First-principles data

Formula  Symmetry  System  Theory  Remark  Substitution energy [eV]
Sc2Rh4Cu2B  I4/mmm  C at the B position, substituted fraction x = 1/4  r²SCAN  -  1.12
L12 ScIr3  Pm-3m  Hf substituting for Sc, 1 in 8  GGA-PBEsol  -  -0.66
Al6C3N2  R-3m  Cd at the Al position (next to 1 C and 3 N), substituted fraction x = 1/18  PET-OMAD-S (machine-learned potential)  -  3.14
Ga5AlN3As3  P3m1  Si at the Ga position (site 5 of 5), substituted fraction x = 1/15  r²SCAN  -  0.12
wurtzite-derived BeSiN2  -  S at the N position (site 2 of 2), substituted fraction x = 1/32  r²SCAN  doubtful: the cell isn't fully relaxed  5.50
Cs2GeSe4  C2/m  Rb at the Cs position (site 2 of 2), substituted fraction x = 1/12  optB88-vdW  doubtful: it includes the strain energy of another functional's geometry  0.19
La2Ru3Co  R-3m  Y at the La position, substituted fraction x = 1/8  r²SCAN  -  -0.38
6R-TaSe2  R3m  Zr substituting for Ta (site 1 of 2), 1 in 8  HSE  doubtful: it includes the strain energy of another functional's geometry  -1.65
SrAu4CuGa2  R-3m  Ag at the Cu position, substituted fraction x = 1/4  r²SCAN  -  0.32
La3In4Ge  I4/mcm  Sn at the In position, substituted fraction x = 1/16  MACE-MPA-0 (machine-learned potential)  -  -0.52
Ti3Ag3S8  R-3m  Sn at the Ti position, substituted fraction x = 1/6  rev-vdW-DF2  doubtful: it includes the strain energy of another functional's geometry  2.93
Bi3SbSe3Te3  Cm  Sn substituting for Bi (site 1 of 3), 1 in 12  SevenNet-0+D3(BJ) (machine-learned potential)  -  -0.10
L12 Ni3Si  -  As at the Ni position, substituted fraction x = 1/24  optB86b-vdW  doubtful: it includes the strain energy of another functional's geometry  1.85
In5P2AsSb2  Cm  O at the P position, substituted fraction x = 1/6  r²SCAN  -  -0.59
AgHg2AlS4  I-42m  In at the Hg position, substituted fraction x = 1/8  r2SCAN+rVV10  -  -0.34
YMnPt6  P4/mmm  Zn at the Pt position (next to 4 Mn and 8 Pt), substituted fraction x = 1/24  PET-OMat-S (machine-learned potential)  -  -0.62